Simulation summary

With vdW-DF2, we obtain for the point defect Ag<sub>Pd</sub> (13-fold site) in palladium boride (Pd<sub>3</sub>B) (Pnma) (sublattice concentration 1/24) (remark: doubtful: it includes the strain energy of another functional's geometry) a ΔE<sub>sub</sub> of 0.64 eV. Calculations on the point defect Sb<sub>Te</sub> (site 3 of 6) in Cd<sub>4</sub>Zn<sub>3</sub>SeTe<sub>6</sub> (R3m) (sublattice concentration 1/18) with HSE (remark: doubtful: it includes the strain energy of another functional's geometry) yield a ΔE<sub>sub</sub> of 1.88 eV. With r²SCAN, we obtain for the point defect Rh<sub>Co</sub> (site 1 of 3) in intermetallic TiRu<sub>2</sub>IrCo<sub>4</sub> (C2/m) (sublattice concentration 1/16) (remark: doubtful: the cells may be in different spin or electronic states, so their differences needn't come from the stated change) a ΔE<sub>sub</sub> of -0.56 eV. Calculations on the point defect Sn<sub>Ga</sub> (site 1 of 2) in silver gold gallium selenide (AgAuGa<sub>2</sub>Se<sub>4</sub>) (I-4) (sublattice concentration 1/10) with PET-OMat-S (machine-learned potential) yield a ΔE<sub>sub</sub> of 0.98 eV. Calculations on the point defect Cu<sub>Ni</sub> (5-fold site) in hafnium titanium nickel silicide (HfTi<sub>2</sub>Ni<sub>2</sub>Si<sub>3</sub>) (Pm) (sublattice concentration 1/8) with DFT-LDA (remark: doubtful: it includes the strain energy of another functional's geometry) yield a ΔE<sub>sub</sub> of 0.97 eV. Calculations on the point defect Sn<sub>Si</sub> in magnesium lanthanum palladium silicide (MgLaPdSi<sub>2</sub>) (I-4m2) (sublattice concentration 1/10) with r²SCAN yield a ΔE<sub>sub</sub> of 0.38 eV. With HSE, we obtain for the point defect Nb<sub>V</sub> (next to 4 Pt and 10 V) in intermetallic V<sub>7</sub>Pt (I4/mmm) (sublattice concentration 1/28) a ΔE<sub>sub</sub> of 0.21 eV. With GGA-PBEsol, we obtain for the point defect C<sub>O</sub> (site 3 of 3) in potassium barium niobium oxide (KBa<sub>3</sub>Nb<sub>4</sub>O<sub>12</sub>) (P4/mmm) (sublattice concentration 1/24) (remark: doubtful) a ΔE<sub>sub</sub> of 6.28 eV.